DFT results

[rVV10] Na₂PtIBr₅ (space group P1): volume = 29.0 Å³ per atom
[PET-MAD-S 1.6 (machine-learned potential)] BaCu₂Al (space group R3̄m), +2.25% [0001] uniaxial strain: volume = 23.5 Å³ per atom